## Y2Ni6Al3Tl (space group C2/m)
DFT (r2SCAN) results
density of states within about 0.4 eV of the Fermi level: 0.723 states/eV per atom
energy of mixing from YNi3Al2 and YNi3Tl2 in the Cmmm structure: 2.413 meV/atom

## Al6BP7 (space group R3m), neutral missing P atom (VP) (site 6 of 7), 42-atom simulation cell
DFT (PBEsol) results
remark: doubtful: the moment doesn't fit the electron count, so bands are partly filled on this k-mesh
net spin moment of the cell: 0.858 μB
largest spin moment on one atom: 0.174 μB

## Rh3Cu (space group I4/mmm), (100) surface plane, slab thickness = 9.3 Å
HSE03 results
density of states within about 0.2 eV of the Fermi level: 1.029 states/eV per atom

## tavorite-type LiFeSO4F, neutral missing Fe atom (VFe) (site 1 of 2), 32-atom simulation cell
DFT (r2SCAN) results
remark: doubtful: the moment doesn't fit the electron count, so bands are partly filled on this k-mesh
net spin moment of the cell: 5.051 μB
largest spin moment on one atom: 3.907 μB